First-principles data

Task: estimate the PET-MAD-S 1.6 (machine-learned potential) result for In3GaN4 (space group I-42m) (+3% biaxial strain in the (001) plane, other dimensions held).
Answer: strain energy Es 24.57 meV atom⁻¹ and mean in-plane stress σ∥ (positive = tensile) 8.558 GPa